Simulation summary

Within rev-vdW-DF2, the TS for inward diffusion of N at Nb(110) (1.6 nitrogen atoms nm⁻², on the path linking the energetically preferred surface and subsurface (to 2.15 Å depth) positions) is found to have a maximal displacement magnitude among host atoms of 0.43 Å and an E_strain(host) of 0.74 eV.

Within rev-vdW-DF2, F/Mo(110) (10.7 F/nm² adlayer (6 per cell), weakest-bound atom in its most stable position, in the presence of the other adatoms) is found to have a maximum host displacement Δr_max due to all F atoms in the cell of 0.24 Å and an elastic energy stored in the cell's host lattice by all its fluorine atoms of 0.52 eV.

interstitial fluorine in the subsurface region of stepped Rh(211) (most favorable subsurface site in the top 2.15 Å for the most weakly adsorbed atom at a coverage of 5.6 F atoms per nm² (4 per supercell), the rest left on the surface) was studied in rev-vdW-DF2 (remark: metastable, as a structure with a displaced host atom lies lower), where its maximum host displacement Δr_max due to all F atoms in the cell equals 0.59 Å and its elastic energy stored in the cell's host lattice by all its fluorine atoms equals 2.53 eV.

atomic H on the ferromagnetic Ni(100) surface (H coverage 1.8 atoms/nm², lowest-energy site) was studied in rev-vdW-DF2, where its maximal displacement magnitude among host atoms equals 0.04 Å and its E_strain(host) equals 0.01 eV.

the transition state for diffusion of F into the Ir(111) surface (1.7 F atoms/nm², between its most stable site on the surface and that 2.15 to 4.3 Å deep) was studied in rev-vdW-DF2 (remark: the saddle leads to a state with a displaced host atom), where its maximal displacement magnitude among host atoms equals 4.11 Å and its E_strain(host) equals 6.56 eV.

the TS for inward diffusion of B at Ru(10-10) (B coverage 1.4 atoms/nm², between the most stable subsurface sites at depths of up to 2.15 Å and 2.15–4.3 Å) was studied in rev-vdW-DF2, where its maximal displacement magnitude among host atoms equals 0.49 Å and its E_strain(host) equals 2.76 eV.

atomic O on the TiN(100) surface (the most weakly bound atom of an adsorbed layer of 9.8 O atoms/nm² (7 per cell), with the others left on the surface, most stable site) was studied in rev-vdW-DF2 (remark: metastable, as a structure with a displaced host atom lies over 1 eV lower), where its maximum host displacement Δr_max due to all O atoms in the cell equals 0.78 Å and its elastic energy stored in the cell's host lattice by all its oxygen atoms equals 13.00 eV.

Within rev-vdW-DF2, the transition state for diffusion of F into the Si/Ti-terminated C54-TiSi2(131) surface (axes a < b < c, the most weakly bound atom of an adsorbed layer of 9.5 F atoms/nm² (7 per cell), with the others left on the surface, between its most stable site up to 2.15 Å deep and that 2.15 to 4.3 Å deep) (remark: the saddle leads to a state with a displaced host atom) is found to have a maximum host displacement Δr_max due to all F atoms in the cell of 1.04 Å and an elastic energy stored in the cell's host lattice by all its fluorine atoms of 3.57 eV.

the TS for inward diffusion of O at W(110) (θ_O = 5.3 nm⁻² (3 atoms/cell), least-bound adatom between its lowest on-surface minimum and its lowest subsurface minimum at depth ≤ 2.15 Å, rest of the adlayer still adsorbed) was studied in rev-vdW-DF2 (remark: the saddle leads to a state with another adatom moved), where its maximum host displacement Δr_max due to all O atoms in the cell equals 0.59 Å and its elastic energy stored in the cell's host lattice by all its oxygen atoms equals 2.24 eV.